Calculated properties

With optB86b-vdW, we obtain for the point defect Pb<sub>In</sub> in TlSe-type InGaTe<sub>2</sub> (1-in-8 replacement) (remark: doubtful: it includes the strain energy of another functional's geometry) a ΔE<sub>sub</sub> of 0.19 eV.

Calculations on a neutral Fe vacancy in MgFe2 (Fd-3m) (24-atom cell) with GAM yield a mean density of states in a window of roughly ±0.4 eV centred on E<sub>F</sub> of 0.957 states/eV per atom, a spin polarization near E<sub>F</sub> of -61.93 % and a largest atomic spin magnetic moment of 2.816 μB.

With PBEsol, we obtain for a Ba<sub>2</sub>SrS<sub>3</sub>(100) slab (#71) (11.0 Å thick) a calculated direct band gap of 1.671 eV.

With HSE06, we obtain for a neutral Cs vacancy (6-fold site) in Cs3CoH6 (Fm-3m) (30-atom cell, from the pure elements) (remark: doubtful: it includes the strain energy of another functional's geometry) an E<sub>f</sub> of 1.31 eV.

Calculations on the point defect Bi<sub>Pb</sub> (site 4 of 5) in Pb<sub>5</sub>SnSSe<sub>5</sub> (#1) (1-in-15 replacement) with LDA (remark: doubtful: it includes the strain energy of another functional's geometry) yield a ΔE<sub>sub</sub> of 0.43 eV.

Calculations on the point defect Sn<sub>Mg</sub> (4-fold site) in Mg<sub>9</sub>Si<sub>5</sub> (#176) (1-in-18 replacement) with r2SCAN yield a mean density of states in a window of roughly ±0.4 eV centred on E<sub>F</sub> of 0.182 states/eV per atom.

Calculations on the point defect Si<sub>As</sub> (next to 1 Al and 3 Ga) in Ga<sub>2</sub>Al<sub>4</sub>N<sub>3</sub>As<sub>3</sub> (#156) (1-in-9 replacement) with r2SCAN yield a lattice constant a of 3.530 Å, a unit-cell parameter c of 17.85 Å, a mean dopant-site bond length (CN = 4) of 2.310 Å and a volume change per atom of -0.908 %.

With r2SCAN+SOC, we obtain for K<sub>2</sub>HfPoO<sub>6</sub> (#225) a calculated maximum gap around the Fermi energy of 2.086 eV and a calculated HOMO-LUMO gap of 1.127 eV.